Simulation summary

When monoclinic ScSb2Se3SBr (space group Cm, monoclinic) is calculated with DFT-r2SCAN, the harmonic mean of the directional hole effective masses is 0.572 m_0, the Γ-point frequency of the computational cell's topmost phonon branch is 287.2 cm^-1 and the energy relative to the composition-weighted average of ScSb2S4Br and ScSb2Se4Br in their C2/m forms is -7.587 meV atom⁻¹.

We ran rSCAN on monoclinic cesium rubidium indium iodide (CsRbIn2I4) (space group C2, monoclinic) and found that its harmonic mean of the directional hole effective masses is 0.619 m_0.

We ran r2SCAN+D3(BJ) on triclinic Al2SeSCl2 (space group P-1, triclinic) and found that its harmonic mean of the directional hole effective masses is 1.376 m_0, its Γ-point frequency of the computational cell's topmost phonon branch is 571.1 cm^-1 and its energy relative to the composition-weighted average of AlSCl and AlSeCl in their C2/m forms is 0.878 meV atom⁻¹.

We ran BLYP on rhombohedral KNN (KNaNb2O6) (space group R3m, rhombohedral) (remark: doubtful) and found that its harmonic mean of the directional hole effective masses is 1.704 m_0.